Compound & Symmetry & Functional & Result \\
\hline
HgCr2F6 & Fd-3m & r2SCAN+U & formation energy -2.65 eV per atom \\
orthorhombic ReCr$_2$B & Cmcm & DFT (r2SCAN) & volume 10.6 Å³ per atom \\